DFT results

We ran PET-OMat-S (machine-learned potential) on YScGe (P4/nmm) and found that its bulk elastic modulus is 68 GPa.
We ran r²SCAN+SOC on YLiSSe (Cmm2) and found that its atomic volume is 22.6 A^3/atom.